{"formula": "otherwise adsorbate-free Si(001)-2×1 at +1.5% in-plane strain", "case": "reaction SiH2Cl* → SiH2* + Cl* (decomposition of an adsorbed fragment; the group's Cl moves to a surface Si atom that is three or more bonds from its site, and its Si atom bonds to a surface Si atom that is two bonds from its site) at the two atoms of one dimer (Si-SiH2Cl and Si-Cl), lateral cell area of 2.44 nm²", "xc": "transition-state theory on r2SCAN+rVV10", "remark": "this method missed its lab check on barriers; a bare dimer is flat rather than buckled in some state; on this stretched face a flat dimer may be lower; the path was followed in a higher electronic state", "log10[k(400 °C)/s⁻¹], starting from the first state of the path": 5.8, "log10[k(600 °C)/s⁻¹], starting from the first state of the path": 7.2, "log10[k(800 °C)/s⁻¹], starting from the first state of the path": 8.1, "log10[k(1000 °C)/s⁻¹], starting from the first state of the path": 8.8}
{"formula": "α-cristobalite SiO2(101) with 4.9 single silanols per nm²", "case": "reaction O-AlMe(OiPr)* → O-AlHMe* + Me2C=O (β-hydride elimination; following O-H* + AlMe2(OiPr) → O-AlMe(OiPr)* + CH4; the grafted Al is bonded to one O and one OH of the surface), 1.63 nm² cell", "xc": "transition-state theory on HSE06-D3(BJ)//r2SCAN+rVV10", "remark": "not checked against measurements; a higher saddle may lie on the way; the products lie above the transition state", "base-10 logarithm of the barrier-crossing rate constant in s⁻¹ at 100 °C": -17.6, "base-10 logarithm of the barrier-crossing rate constant in s⁻¹ at 200 °C": -11.0, "base-10 logarithm of the barrier-crossing rate constant in s⁻¹ at 300 °C": -6.7, "base-10 logarithm of the barrier-crossing rate constant in s⁻¹ at 400 °C": -3.7}
{"formula": "otherwise H-passivated Si(110) surface", "case": "reaction CH3* + H* → CH4(g) (recombinative desorption) at two top atoms that surface each other across a trough (Si-CH3 and Ge-H), lateral cell size 1.25 nm²", "xc": "transition-state theory on r2SCAN+rVV10", "remark": "this method missed its lab check on barriers", "log10 of the rate constant of crossing the barrier in s⁻¹ (from the start of the path, 400 °C)": -5.8, "log10 of the rate constant of crossing the barrier in s⁻¹ (from the start of the path, 600 °C)": -1.5, "log10 of the rate constant of crossing the barrier in s⁻¹ (from the start of the path, 800 °C)": 1.3, "log10 of the rate constant of crossing the barrier in s⁻¹ (from the start of the path, 1000 °C)": 3.1}